First-principles data

compound & symmetry & case & theory & remark & result \\
\hline
HfW$_2$N$_3$ & #155 & - & HSE03+SOC & - & density of states within about 0.4 eV of the Fermi level 0.306 states/eV per atom \\
Pb$_3$PtS$_7$Te & #160 & - & DFT-PBEsol & - & formation energy -0.17 eV per atom \\
MgLu$_2$Ag & #225 & - & DFT-HSE06 & - & density of states within about 0.2 eV of the Fermi level 0.566 states/eV per atom; mean Fermi velocity 6.153 10⁵ m/s; shear modulus (Hill average) 30.36 GPa; Young's modulus (Hill average) 77.28 GPa; elastic constant C11 80.52 GPa; elastic constant C12 44.78 GPa \\
KRhSSe & R3m & - & DSH & - & calculated band gap 2.37 eV \\
Be$_2$Ge$_2$PAs$_3$ & #5 & - & DFT (LDA) & - & hole mass (harmonic mean over directions) 0.182 m_e \\
Zn$_2$InHgAl$_2$ & #99 & - & PET-OMAD-S (machine-learned potential) & - & energy of mixing from ZnInAl and ZnHgAl in the P4/nmm structure 3.167 meV/atom \\
AgCu & Pmma & - & EAM (force field) & - & volume 14.9 Å³ per atom \\
Co$_5$Ge & #10 & - & DFT-r2SCAN & - & volume 11.3 Å³ per atom \\
Nb4C2SeSTe2 & Cm & +1.5% biaxial strain in the (100) plane, other dimensions held & r2SCAN+D3(BJ) & without LO-TO splitting & highest zone-center phonon frequency 570 cm⁻¹ \\
AlAg$_2$ & #139 & - & r2SCAN+SOC & doubtful: it relaxed to a cell whose proportions differ from the given one's by over 8% & density of states within about 0.2 eV of the Fermi level 0.215 states/eV per atom; mean Fermi velocity 13.31 10⁵ m/s \\
NaMg$_2$AlSe$_4$ & #121 & keeping the NaMg$_2$AlS$_4$ lattice & HSE12s & - & calculated band gap 4.00 eV \\
LaPd$_2$B$_2$C & #139 & - & HISS & - & density of states within about 0.2 eV of the Fermi level 0.270 states/eV per atom \\